Computed values

Calculations on a top Al atom (originally bonded to 3 O) carrying 2 OCH3 (the surface has 2 H on its O atoms) on pristine amorphous Al2O3 surface (1.11 nm² cell) with r²SCAN+rVV10 (remark: one patch of a glass that a learned potential made) yield a q_Bader(Al) of 2.60 e, a total ligand charge from Bader analysis of -1.74 e, an outward movement of the Al atom of -1.07 Å, a shortest Al–surface bond length of 1.82 Å and a number of surface atoms still bonded to the Al atom of 4.